DFT results

Sc3Pt2In in P4/mmm | PET-OMat-S (machine-learned potential) | lowest Γ-point phonon frequency excluding acoustic modes (imaginary reported as negative): 48.92 cm-1
tetragonal Ag2Pt3 in I4/mmm, (001) slab, 10.1-Å-thick slab | DFT (r2SCAN) | density of states within about 0.2 eV of the Fermi energy: 1.136 states/eV per atom
rhombohedral La2O6PbSn in R3 | DFT (r2SCAN) | hole effective mass mh* harmonically averaged over directions: 2.083 m_e | shear modulus (VRH average): 34.97 GPa | E_VRH: 93.66 GPa | elastic modulus C11: 204.0 GPa | elastic modulus C12: 123.8 GPa | elastic modulus C13: 77.46 GPa
orthorhombic Co2Te2Y7 in Imm2, P atom occupying a Te lattice site (P_{Te}) (8-fold site), 1-in-6 replacement | DFT (r2SCAN) | density of states within about 0.4 eV of the Fermi energy: 0.862 states/eV per atom
V3SiC in Pnma, (001) surface, 5.6 Å film | DFT (r2SCAN) | density of states within about 0.2 eV of the Fermi energy: 0.980 states/eV per atom
MgLa2Y in I-4m2, (100) surface, 9.9 Å film | HISS | density of states within about 0.2 eV of the Fermi energy: 1.144 states/eV per atom
orthorhombic Ga6HfTi5 in Immm, (001) slab, 11.9-Å-thick slab | DFT-PBEsol | density of states within about 0.2 eV of the Fermi energy: 0.803 states/eV per atom
A15 SnTa3, Ca atom occupying a Sn lattice site (Ca_{Sn}), 1-in-8 replacement | hybrid DFT (HSE06) | energy of substitution: 4.3 eV
La5NS4 in C2/m, Gd substituting for La (site 2 of 3), 1 in 15 | DFT-PBEsol | lattice parameter along the a axis: 6.847 Å | lattice parameter b: 3.955 Å | length of lattice vector c: 16.99 Å | average bond length at the dopant site (6 nearest neighbors): 2.688 Å | change in cell volume per atom: -0.995 %
monoclinic Se2Si in P2_1/c, Re atom occupying a Si lattice site (Re_{Si}) (site 2 of 2), 1-in-8 replacement | vdW-DF-cx | total spin moment ms of the cell: 1 μB | maximum spin magnetic moment on a single atom: 0.645 μB
cubic Nb3Te in Pm-3n | WC | density of states within about 0.4 eV of the Fermi energy: 0.546 states/eV per atom
VPt2Pd6 in Fmmm, Ni substituting for Pt, 1 in 6 | DFT-PBEsol | energy of substitution: 0.3 eV
trigonal MoN in P3m1, Sn atom occupying a Mo lattice site (Sn_{Mo}), 1-in-18 replacement | PBEsol+DMFT | max. long-lived d moment (PM state): 0.132 μB | largest instantaneous d-electron local moment: 1.722 μB
cubic AlCr3 in Pm-3n | DFT (r2SCAN) | density of states within about 0.4 eV of the Fermi energy: 0.633 states/eV per atom
monoclinic As2Nb3P2Ta in Cm, (010) slab, 5.1-Å-thick slab | DFT (r2SCAN) | surface energy per unit area: 2.6 J/m^2
hexagonal Au3MgPd3 in P6_3/m, (10-11) slab, 7.6-Å-thick slab | hybrid DFT (HSE06) | calculated band gap Eg: 0.0 eV
ZrRhPdAu in Pmmm | r2SCAN+SOC (remark: doubtful: the average over energy may be far from the value at the Fermi level itself, and can even change the other way) | density of states within about 0.4 eV of the Fermi energy: 0.316 states/eV per atom
trigonal C2NZr3 in P-3m1, (10-10) slab, 11.4-Å-thick slab | DFT-PBEsol | surface energy per unit area: 3.9 J/m^2
monoclinic Ag2Cr2S6Sn in C2/m | PBEsol+DMFT | max. long-lived d moment (PM state): 3.110 μB | largest instantaneous d-electron local moment: 3.323 μB
Lu2Si2O7 in C2/m, Ni substituting for Si, 1 in 6 | hybrid DFT (HSE06) | energy of substitution: 8.9 eV
tetragonal Hf4ScZn5 in P4/mmm, (110) slab, 6.9-Å-thick slab | r2SCAN+SOC (remark: doubtful: it includes the strain energy of another functional's geometry) | surface energy per unit area: 1.8 J/m^2
cubic GaIrTiZn in F-43m, (110) slab, 8.6-Å-thick slab | WC | calculated band gap Eg: 0.0 eV
kesterite Cu2Se4SnZn in I-4, Pt atom occupying a Sn lattice site (Pt_{Sn}), 1-in-5 replacement | r2SCAN+D3(BJ) | energy of substitution: 1.8 eV
Sr2Mg3GaSn4 in P-4m2, neutral Ga-on-Sn antisite (site 2 of 3), 30-atom cell | hybrid DFT (HSE06) (remark: doubtful) | density of states within about 0.4 eV of the Fermi energy: 0.240 states/eV per atom
cubic Hf2MoPt in Fm-3m, Ag atom occupying a Pt lattice site (Ag_{Pt}), 1-in-8 replacement | DFT (r2SCAN) | density of states within about 0.4 eV of the Fermi energy: 0.421 states/eV per atom
LaZn5Ga2 in Immm | MACE-MPA-0 (machine-learned potential) (remark: without LO-TO splitting) | highest-frequency Γ mode without LO–TO splitting: 217 cm-1
Cu3Au-type Cu3Pt, (311) slab, 6.6-Å-thick slab | MEAM (force field) | surface energy per unit area: 1.7 J/m^2
ZrTi5Fe4Cu2 in I4/mmm | PET-OMat-S (machine-learned potential) | polycrystalline transverse sound velocity: 2.791 km/s | Debye temperature from elastic constants: 387.2 K
orthorhombic Cu2MgS2Se2Si in Fmm2, (110) slab, 13.8-Å-thick slab | PBEsol+U (remark: doubtful: it includes the strain energy of another functional's geometry) | surface energy per unit area: 0.7 J/m^2
tetragonal Sn3Te in P4/mmm, I atom occupying a Te lattice site (I_{Te}), 1-in-8 replacement | hybrid DFT (HSE06) | density of states within about 0.4 eV of the Fermi energy: 0.393 states/eV per atom
orthorhombic BaCu2EuGa4 in Amm2 | hybrid DFT (HSE06) | density of states within about 0.4 eV of the Fermi energy: 0.362 states/eV per atom | spin polarization around the Fermi energy: 1.88 % | maximum spin magnetic moment on a single atom: 6.996 μB | enthalpy of mixing ΔH_mix from the Cmcm end members BaCuGa2 and EuCuGa2: 15.48 meV atom⁻¹
GeSiC3 in Cm, P substituting for C (site 6 of 6), 1 in 18 | DFT-PBEsol | density of states within about 0.4 eV of the Fermi energy: 0.144 states/eV per atom